Simulation summary

Compound & Symmetry & Method & Remark & Formation energy [eV/atom] \\
\hline
Cd₂Mg₂Se₃Te & P3m1 & LDA & doubtful: it includes the strain energy of another functional's geometry & -0.80 \\